DFT results

r2SCAN on r2SCAN+rVV10 geometries gives a free-standing (100) film of 6 cation layers cut from polar orthorhombic (Pca21) ZrO2 (polar axis c, 1×2 cell, bare, doped with 1 Mg for Zr and 1 O vacancy per 51 Å² cell, dopants in the second cation layer) (remark: not checked against measurements) an E_sol(Mg), rock-salt MgO consumed, monoclinic ZrO₂ released of 0.900 eV per Mg and a dopant-induced shift in the vacuum-level step ΔE_vac (dopant side minus far side) of 0.19 eV.

r2SCAN on r2SCAN+rVV10 geometries predicts that a polar o-phase (Pca21) HfO₂ (001) film with 6 layers of metal ions and vacuum on both sides (polar c axis, 1×2 supercell, 2 OH⁻ adsorbed on the positive surface and as many H⁺ on the negative, 1 Mg substituting for Hf and 1 O vacancy, all per 52 Å² cell, dopants in the central layers) (remark: not checked against measurements; the doped film is only metastable; includes a lasting rearrangement of the host; includes a rearrangement of a face) has an E_sol(Mg), rock-salt MgO consumed, monoclinic HfO₂ released of 0.370 eV per Mg.

one-shot HSE06 on r2SCAN+rVV10 orbitals and geometries gives a free-standing (101) film of 6 cation layers cut from anatase (I41/amd) TiO2 (2×1 cell, bare, doped with 1 Mg for Ti and 1 O vacancy per 39 Å² cell, dopants in the outermost cation layer) (remark: not checked against measurements) a solution energy (taking up rock-salt MgO and giving off rutile TiO2) of 0.720 eV per Mg.

r2SCAN+rVV10 gives a free-standing (01-12) film of 8 cation layers cut from α (corundum, R-3c) Al2O3 (indexed on a 4.8 × 4.8 × 13.0 Å cell, 2×2 cell, bare, doped with 2 Mg for Al and 1 O vacancy per 97 Å² cell, dopants in the second cation layer) (remark: not checked against measurements; includes a move of the O vacancy to the surface) a solution energy (taking up rock-salt MgO and giving off corundum) of 0.679 eV per Mg and a dopant-induced shift in the vacuum-level step ΔE_vac (dopant side minus far side) of -0.19 eV.